DFT results

| Formula | Symmetry | Functional | Onset of direct absorption at 1 per μm [eV] | Computed onset above band gap [eV] | Onset of direct absorption at 10 per μm [eV] | Direct absorption at 589 nm [per μm] | Efficiency of an ideal solar cell 0.5 μm thick by direct absorption [%] |
|---|---|---|---|---|---|---|---|
| Zn3(PO4)2 | P-1, triclinic | r2SCAN shifted to the HSE06 gap | 6.19 | 0.91 | 7.31 | 0.00 | 0.0 |
| C13H10BrN5O8 | P1, triclinic | r2SCAN+rVV10 shifted to the HSE06 gap | 2.81 | 0.00 | 2.83 | 0.00 | 7.0 |
| FeGa2S4 | I-4, tetragonal | r2SCAN shifted to the HSE06 gap | 3.06 | 0.11 | 3.55 | 0.00 | 3.3 |
| RbFeCrF6 | C2, monoclinic | r2SCAN+U shifted to the HSE06 gap | 4.34 | 0.83 | 7.77 | 0.00 | 0.0 |
| Na6Cl5F | C2/m | r2SCAN shifted to the HSE06 gap | 6.39 | 0.05 | 7.39 | 0.00 | 0.0 |
| Li3Ca2US6 | C2/m, monoclinic | r2SCAN shifted to the HSE06 gap | 3.64 | 0.68 | 3.80 | 0.00 | 2.0 |
| Co2Si(P2O7)2 | C2/c, monoclinic | r2SCAN+U shifted to the HSE06 gap | 5.94 | 1.02 | 6.65 | 0.00 | 0.0 |
| Cs2MgI2Br2 | I4/mmm | r2SCAN+rVV10 shifted to the HSE06 gap | 4.42 | 0.45 | 5.47 | 0.00 | 0.0 |
| Cs2KZn2F7 | I4/mmm | r2SCAN shifted to the HSE06 gap | 7.84 | 1.18 | 8.19 | 0.00 | 0.0 |
| Li2ZnSiO4 | Pmn21 | r2SCAN shifted to the HSE06 gap | 6.29 | 0.41 | 6.81 | 0.00 | 0.0 |
| Sr2P4O12·6H2O | P-1 | r2SCAN shifted to the HSE06 gap | 7.91 | 0.52 | 9.18 | 0.00 | 0.0 |
| Na2SrZn2O4 | C2/m, monoclinic | r2SCAN shifted to the HSE06 gap | 3.41 | 0.12 | 4.35 | 0.00 | 1.6 |
| NaNi(SO4)F | C2/c, monoclinic | r2SCAN+U shifted to the HSE06 gap | 5.84 | 0.08 | 6.26 | 0.00 | 0.0 |
| K3TlCl4 | I4/mmm | r2SCAN shifted to the HSE06 gap + spin-orbit coupling | 3.77 | 0.00 | 4.61 | 0.00 | 0.3 |
| C4H6O4Zn | P21/c | r2SCAN+rVV10 shifted to the HSE06 gap | 7.09 | 0.17 | 7.32 | 0.00 | 0.0 |
| Cs6BrCl5 | C2/m, monoclinic | r2SCAN+rVV10 shifted to the HSE06 gap | 6.01 | 0.08 | 6.55 | 0.00 | 0.0 |